Computed values

Sc2Mn2CSi2 (I4/mmm), (100) surface plane, 7.5 Å thick layer
functional: r2SCAN meta-GGA
mean nearest-neighbour (NN) spacing: 2.193 Å
film thickness (nucleus to nucleus): 6.302 Å
minimum distance between any two atoms: 1.899 Å

TlTaSe3 (Pnma), (010) surface plane, 3.6 Å thick layer
functional: HSE06 hybrid DFT
mean nearest-neighbour (NN) spacing: 2.508 Å
film thickness (nucleus to nucleus): 2.920 Å
minimum distance between any two atoms: 2.339 Å

Ba5Sr4 (I4/mmm), (100) surface plane, 21.5 Å thick layer
functional: r2SCAN meta-GGA
mean nearest-neighbour (NN) spacing: 4.264 Å
film thickness (nucleus to nucleus): 19.88 Å
minimum distance between any two atoms: 4.191 Å

MgCu2Se2, (11-20) film, around 8 Å in thickness, indices relative to the ordered structure's axes, outermost Se exchanged for S
functional: DFT (PBEsol)
mean nearest-neighbour (NN) spacing: 2.338 Å
thickness between the outermost atoms: 6.101 Å
nearest-neighbor distance between a substituted site and the rest of the film: 2.230 Å

HfTi2N (Cmmm), (100) surface plane, 6.8 Å thick layer
functional: r2SCAN meta-GGA
mean nearest-neighbour (NN) spacing: 2.106 Å
film thickness (nucleus to nucleus): 4.799 Å
minimum distance between any two atoms: 2.047 Å

LaBiO2Te (I4mm), (100) surface, 4.0 Å film
functional: HSE06 hybrid DFT
mean nearest-neighbour (NN) spacing: 2.335 Å
film thickness (nucleus to nucleus): 4.121 Å
minimum distance between any two atoms: 2.102 Å

Co2AgSn4 (R-3m), (10-11) surface plane, 10.7 Å thick layer
functional: r2SCAN meta-GGA
mean nearest-neighbour (NN) spacing: 2.584 Å
film thickness (nucleus to nucleus): 9.426 Å
minimum distance between any two atoms: 2.507 Å

LaCo2Ga5 (Immm), (010) surface plane, 17.1 Å thick layer
functional: r2SCAN meta-GGA
mean nearest-neighbour (NN) spacing: 2.426 Å
film thickness (nucleus to nucleus): 16.11 Å
minimum distance between any two atoms: 2.254 Å

NbCoGe (Pnma), (010) surface, 7.4 Å film
functional: r2SCAN meta-GGA
mean nearest-neighbour (NN) spacing: 2.384 Å
film thickness (nucleus to nucleus): 6.149 Å
minimum distance between any two atoms: 2.314 Å

La4InGa2 (R-3m), (10-11) surface plane, 4.5 Å thick layer
functional: r2SCAN meta-GGA
mean nearest-neighbour (NN) spacing: 3.025 Å
film thickness (nucleus to nucleus): 3.697 Å
minimum distance between any two atoms: 2.986 Å

SrCaSb (I4/mmm), (100) surface plane, 9.7 Å thick layer
functional: r2SCAN meta-GGA
mean nearest-neighbour (NN) spacing: 3.244 Å
film thickness (nucleus to nucleus): 8.051 Å
minimum distance between any two atoms: 3.117 Å

Ag2CuInSe4 (I-42m), (100) surface plane, 10.7 Å thick layer
functional: r2SCAN meta-GGA
mean nearest-neighbour (NN) spacing: 2.440 Å
film thickness (nucleus to nucleus): 9.895 Å
minimum distance between any two atoms: 2.366 Å

Pd8SbP2 (C2/m), (100) surface plane, 3.5 Å thick layer
functional: r2SCAN meta-GGA
mean nearest-neighbour (NN) spacing: 2.398 Å
film thickness (nucleus to nucleus): 2.587 Å
minimum distance between any two atoms: 2.308 Å

LaYAu4, (101) film, thickness ≈ 10 Å, Pd substituted for the outermost Au
functional: DFT (PBEsol)
mean nearest-neighbour (NN) spacing: 2.836 Å
thickness between the outermost atoms: 8.130 Å
nearest-neighbor distance between a substituted site and the rest of the film: 2.733 Å

MgAgCl3 (P2_1/m), (001) surface plane, 17.7 Å thick layer
functional: DFT (PBEsol)
mean nearest-neighbour (NN) spacing: 2.459 Å
film thickness (nucleus to nucleus): 14.53 Å
minimum distance between any two atoms: 2.427 Å

MgCd4O5 (I4/mmm), (001) surface plane, 11.5 Å thick layer
functional: HSE06 hybrid DFT
mean nearest-neighbour (NN) spacing: 2.239 Å
film thickness (nucleus to nucleus): 9.183 Å
minimum distance between any two atoms: 2.136 Å